Simulation summary

At the DFT (LDA) level, BiSnSbSe4 [No. 160] shows an incompressibility of 50 GPa. According to rigid-ion Morse (force field), TiSiO4 [Cmmm] (+1% biaxial strain in the (010) plane) has a volume of 9.5 Å³ per atom. At the DFT-HSE06 level, a sheet of GST-124 (biaxial strain ε_∥ = +1%) shows a calculated band gap of 0.49 eV. According to DFT-PBEsol, Mg3HgS2Se2 [No. 35] has an average electron effective mass of 0.16 m0. According to DFT-r2SCAN, LuCrO3 [Pnma] (remark: not the ground state; doubtful: it includes the strain energy of another functional's geometry) has an enthalpy of formation of -3.18 eV/atom. According to DFT-PBEsol, Cu2AgCo2 [No. 166] (strained +2.25% in shear between [0001] and [1-100]) has an average distance from each atom to its closest neighbor of 2.470 angstrom, a shortest bond length from Ag to its first coordination sphere of 2.584 angstrom and a longest Ag–neighbour distance in the first coordination sphere of 2.778 angstrom. According to PBE+D3(BJ), ReNb3S4Se4 [No. 156] (+2% biaxial strain in (0001), no Poisson relaxation) has a DOS within ~0.4 eV of E_F of 0.661 states/eV per atom, a strain energy of 9.377 meV atom⁻¹ and an average of the two in-plane principal stresses (tension taken as positive) of 4.054 GPa. According to PET-OMat-S (machine-learned potential), NiCoF4 [No. 65] (strained +1.2% in shear between [001] and [010]) has a strain energy of 0.229 meV atom⁻¹ and a shear stress σ_s of 0.507 GPa.